First-principles data

| formula | system | theory | length of the newly formed O-Ga bond in the product [Å] | length of the newly formed H-Sb bond in the product [Å] |
|---|---|---|---|---|
| bare GaSb(110) surface | reaction H2O(g) → OH* + H* (dissociative adsorption; OH goes to the Ga atom and H to the Sb atom) at two bonded surface atoms (bare Ga and bare Sb), lateral cell area of 1.58 nm² | r2SCAN+rVV10 | 1.80 | 1.76 |